## BaFeB (P4/nmm)
r²SCAN+rVV10 results
elastic constant (C11): 119 GPa
elastic constant (C12): -6.9 GPa
elastic constant (C13): 16.2 GPa
elastic constant (C33): 59.3 GPa
elastic constant (C44): 2.8 GPa
elastic constant (C66): 50.5 GPa

## Co2RhSe4 (P-1)
r²SCAN results
elastic constant (C11): 169 GPa
elastic constant (C12): 54.2 GPa
elastic constant (C13): 71.6 GPa
elastic constant (C22): 178 GPa
elastic constant (C23): 57.7 GPa
elastic constant (C33): 116 GPa

## Zr2CoRhBi2 (Pm)
r²SCAN results
elastic constant (C11): 210 GPa
elastic constant (C12): 89.9 GPa
elastic constant (C13): 95.1 GPa
elastic constant (C22): 209 GPa
elastic constant (C23): 94.8 GPa
elastic constant (C33): 206 GPa

## C7H8KNO3 (P21/c)
r²SCAN+rVV10 results
elastic constant (C44): 12.5 GPa
elastic constant (C55): 6.3 GPa
elastic constant (C66): 5.7 GPa
elastic constant (C15): -3.5 GPa
elastic constant (C25): 1.4 GPa
elastic constant (C35): 1.0 GPa

## Sr2CaPd3Bi4 (P-4m2)
r²SCAN+rVV10 results
elastic constant (C11): 77.0 GPa
elastic constant (C12): 45.3 GPa
elastic constant (C13): 53.6 GPa
elastic constant (C33): 89.3 GPa
elastic constant (C44): 16.8 GPa
elastic constant (C66): 23.7 GPa

## Ba2V2O7 (P-1)
r²SCAN results
elastic constant (C45): 0.7 GPa
elastic constant (C46): 3.5 GPa
elastic constant (C56): 2.4 GPa

## La5ScMg4 (P4/mmm)
r²SCAN results
elastic constant (C11): 47.0 GPa
elastic constant (C12): 28.2 GPa
elastic constant (C13): 29.4 GPa
elastic constant (C33): 42.0 GPa
elastic constant (C44): 33.9 GPa
elastic constant (C66): 36.6 GPa

## BaMnPtO6 (P312)
r²SCAN results
elastic constant (C11): 202 GPa
elastic constant (C12): 107 GPa
elastic constant (C13): 58.7 GPa
elastic constant (C33): 114 GPa
elastic constant (C44): 34.4 GPa
elastic constant (C15): -16.0 GPa

## BaMg2P2 (I4/mmm)
r²SCAN results
elastic constant (C11): 118 GPa
elastic constant (C12): 10.9 GPa
elastic constant (C13): 24.6 GPa
elastic constant (C33): 80.1 GPa
elastic constant (C44): 12.9 GPa
elastic constant (C66): 36.3 GPa

## Y2Te4SO14 (P-1)
r²SCAN results
elastic constant (C24): 7.2 GPa
elastic constant (C25): 4.1 GPa
elastic constant (C26): -0.3 GPa
elastic constant (C34): 15.4 GPa
elastic constant (C35): 5.4 GPa
elastic constant (C36): 5.1 GPa

## Cu5Sc5O13 (P1)
r²SCAN results
elastic constant (C44): 66.3 GPa
elastic constant (C55): 56.9 GPa
elastic constant (C66): 49.9 GPa
elastic constant (C14): 3.3 GPa
elastic constant (C15): 3.8 GPa
elastic constant (C16): -9.7 GPa

## La4Pd3Au (Pmm2)
r²SCAN results
elastic constant (C44): 25.9 GPa
elastic constant (C55): 11.8 GPa
elastic constant (C66): 21.1 GPa

## ZrTi5N4 (C2/m)
r²SCAN results
elastic constant (C11): 416 GPa
elastic constant (C12): 104 GPa
elastic constant (C13): 136 GPa
elastic constant (C22): 416 GPa
elastic constant (C23): 122 GPa
elastic constant (C33): 357 GPa

## Ti2Ni4Zn3 (C2/m)
r²SCAN results
elastic constant (C44): 86.0 GPa
elastic constant (C55): 53.9 GPa
elastic constant (C66): 103 GPa
elastic constant (C15): 36.2 GPa
elastic constant (C25): -15.1 GPa
elastic constant (C35): -25.7 GPa

## VNiPd (Imm2)
r²SCAN results
elastic constant (C11): 292 GPa
elastic constant (C12): 189 GPa
elastic constant (C13): 107 GPa
elastic constant (C22): 269 GPa
elastic constant (C23): 189 GPa
elastic constant (C33): 319 GPa

## YRu2B2 (Fddd)
r²SCAN results
elastic constant (C44): 45.9 GPa
elastic constant (C55): 39.5 GPa
elastic constant (C66): 98.3 GPa